First-principles data

1. monoclinic Rh4Ge3Si (#6): DFT (r2SCAN) Im ε_inter at ħω = 0.5 eV 20, Im ε_inter at ħω = 0.75 eV 9.0, Im ε_inter at ħω = 1 eV 8.0, Im ε_inter at ħω = 1.25 eV 9.1, Im ε_inter at ħω = 1.5 eV 10, Im ε_inter at ħω = 2 eV 18
2. rhombohedral Rb2CdGeI6 (#148): r²SCAN+rVV10 mean Bader effective charge Q_B of Rb 0.85 e, mean Bader effective charge Q_B of Cd 0.89 e, mean Bader effective charge Q_B of Ge 0.78 e, mean Bader effective charge Q_B of I -0.56 e
3. monoclinic CaCuScTe3 (#12): r²SCAN+rVV10 per-atom electron population of the occupied Te(5p) states 4.9, DOS-weighted average of E − E_VBM over occupied Te 5p states -2.88 eV
4. tetragonal Li4GeV2SiO10 (#115): r²SCAN+U shifted to the HSE06 gap static refractive index n(0) 1.81, high-frequency dielectric constant 3.27, n(589 nm) 1.84, birefringence Δn at long wavelengths 0.114, optical anisotropy Δn (589 nm) 0.120, Abbe value 44
5. monoclinic SrRu3O9 (#11): hybrid DFT (HSE06) theoretical E_gap 0.29 eV
6. triclinic C16H13CuIN2P (#2): r²SCAN+rVV10 electric field gradient (EFG) V_zz at copper nuclei 3.35 ×10²¹ V/m², electric field gradient asymmetry η at the copper nucleus 0.58, Cu NQCC (absolute value) 17.8 MHz, highest Cu NQR frequency 9.39 MHz, electric field gradient (EFG) V_zz at phosphorus nuclei -9.72 ×10²¹ V/m², electric field gradient asymmetry η at the phosphorus nucleus 0.08
7. orthorhombic YSc3Ag2 (#26): DFT (r2SCAN) density of states at the Fermi energy 0.71 per eV per atom
8. monoclinic Mo2Be3B2 (#12): DFT (r2SCAN) mean Bader effective charge Q_B of Mo -0.27 e, mean Bader effective charge Q_B of Be 1.34 e, mean Bader effective charge Q_B of B -1.74 e